Simulation summary

Compound, Space group, Case, Functional, Surface energy σ [J/m^2]
In1 La1 Sr1, P63/mmc, "(10-10) surface, 9.7 Å thin film", r2SCAN+SOC, 1.04